formula; space group; case; method; remark; result
Al8ScV4; I4/mmm; Vac_Al× (12-fold site), 26-atom cell, chemical potentials of the pure elements; r2SCAN; -; defect formation energy 3.09 eV
Mg2Sr3(110) slab; P4/mmm; 11.8 Å thick; MS-PBEl; doubtful: it includes the strain energy of another functional's geometry; E_surf 0.43 J/m2
Cu2Mg; P63/mmc; Ag_Mg, 1-in-12 replacement; AM05; -; density of electronic states g(E) within roughly 0.4 eV on either side of the Fermi level 0.366 states/eV per atom
BaFe2H6(10-11) slab; P6/mmm; 12.3 Å thick; GAM; -; theoretical band-gap energy 0.00 eV
LiC2HO2; P-1; -; HSE06@PBE; -; theoretical band-gap energy 4.67 eV
CaPd2Zn2; P4/mbm; In_Pd, 1-in-12 replacement; PBEsol; doubtful; substitution energy E_sub 1.48 eV
I2O2Sr2Zn; I4/mmm; 2D sheet, 3-layer; HISS+SOC; -; valence band maximum below the vacuum level 6.68 eV
Fe3NPt; R-3m; C_N, 1-in-7 replacement; r2SCAN; -; "density of electronic states g(E) within roughly 0.4 eV on either side of the Fermi level 0.680 states/eV per atom; near-EF spin polarization -71.99 %; net spin magnetic moment per cell 61.79 μB; largest on-site spin moment 2.820 μB"
ordered Ta0.5Nb0.5Te4; P422; -; optB86b-vdW; doubtful: the cell and its end members may not have kept one structure; energy relative to the composition-weighted average of TaTe4 and NbTe4 in their P4/mcc forms -0.876 meV per atom
alpha-As2Te3; C2/m; Pt_As (6-fold site), 1-in-12 replacement; optB88-vdW; doubtful: it includes the strain energy of another functional's geometry; substitution energy E_sub -0.41 eV
N2NbY(100) slab; Pnma; 11.2 Å thick; AM05; -; E_vac − EF 3.29 eV
B3TaV; Cmcm; Vac_V×, 50-atom supercell; r2SCAN; -; density of electronic states g(E) within roughly 0.4 eV on either side of the Fermi level 0.280 states/eV per atom
Br2CdCl2Na2; Cmmm; -; PET-OMAD-S (machine-learned potential); -; B0 17 GPa
inverse Heusler Mn2CoGe; F-43m; -; r2SCAN; -; "density of electronic states g(E) within roughly 0.4 eV on either side of the Fermi level 0.568 states/eV per atom; near-EF spin polarization -35.02 %; largest on-site spin moment 3.853 μB"
Ge2O5Sr; P-1; Sb_Ge (site 1 of 3), 1-in-8 replacement; PBEsol; -; substitution energy E_sub 1.82 eV
monoclinic O6SbScSr2(010) slab; -; 11.4 Å thick; r2SCAN; -; valence band maximum below the vacuum level 6.28 eV
BeS2Zn; -; (010) surface slab, t_film ≈ 12 Å, surface ∥ parent {10-10}_hex, Se replacing the outermost S; LDA; -; theoretical band-gap energy 2.54 eV
BaLa2Se3; P-3m1; -; LDA; -; density of electronic states g(E) within roughly 0.4 eV on either side of the Fermi level 0.481 states/eV per atom
LaRuAsO; P4/nmm; Zr substituting for La, 12.5% Zr; PBEsol+DMFT; -; "largest persistent d-electron local moment in the paramagnet 0.061 μB; maximum instantaneous local moment of a d shell 1.471 μB"
CrF6Na; Fm-3m; -; r2SCAN-L; -; "density of electronic states g(E) within roughly 0.2 eV on either side of the Fermi level 0.972 states/eV per atom; near-EF spin polarization 100 %; largest on-site spin moment 1.027 μB"
AuNaO2; Cmcm; O_i×, 48-atom supercell; GW (G0W0@r2SCAN); -; "theoretical largest spacing between adjacent energy levels near the Fermi level 3.224 eV; theoretical gap between the highest occupied and lowest unoccupied levels 3.224 eV"
As2BaCaCd; Cmc21; K_Ba, 1-in-6 replacement; PET-OMAD-S (machine-learned potential); -; substitution energy E_sub 1.65 eV
Rh3TiZr2; Immm; -; PBEsol; -; density of electronic states g(E) within roughly 0.4 eV on either side of the Fermi level 0.570 states/eV per atom
CuPt2Si2Sr; -; (10-10) surface slab, ≈11-Å-thick layer with the outermost Pt substituted by Co, indices in the ordered crystal's lattice basis; HSE12; -; total magnetic moment per atom 0.22 Bohr magnetons per atom